Calculated properties

When Hf2SiGeO8 (space group P2/m) is calculated with DFT (PBEsol), the average distance from the Si site to its 6 nearest neighbors is 1.851 Å.
When ZrSi3O8 (space group P2/m) is calculated with DFT-LDA, the average distance from the Si site to its 6 nearest neighbors is 1.802 Å.
We ran DFT (PBEsol) on MgSiTa2O8 (space group P2) and found that its average distance from the Si site to its 6 nearest neighbors is 1.811 Å.
When the hafnium tantalum silicide Hf6TaSi7 (space group C2/m) is calculated with DFT (PBE), the average distance from the Si site to its 6 nearest neighbors is 2.662 Å.
We ran DFT (PBEsol) on ZrSiO4 (space group P2/c) and found that its average distance from the Si site to its 6 nearest neighbors is 1.827 Å.